Crystal  Space group  Method  Remark  Net magnetic moment [μB per atom]
La2NBr3  Ibam  GGA-PBE  -  0.00
LiZnH2(BH4)  Cc  GGA-PBE  -  0.00
Y2CoRu3  R-3m  r2SCAN meta-GGA  -  0.14
Li2MnVO4  Pc  r²SCAN+U  -  0.00
Li7Fe6O12F  R-3  r²SCAN+U  -  0.00
NbNi6Sb  Pmm2  r2SCAN meta-GGA  -  0.00
TlLuOS  P-3m1  r²SCAN+rVV10  -  0.00
PbBeSiO4  P1  GGA-PBE  -  0.00
BaNi2F6  P-31m  r²SCAN+U  the magnetic order is undecided  0.44
GdTiN2  R-3m  GGA-PBE  -  1.70
SrOs2P2  I4/mmm  r²SCAN+rVV10  -  0.00
Cs3FeCl4F2  P4/mmm  r²SCAN+U+rVV10  -  0.00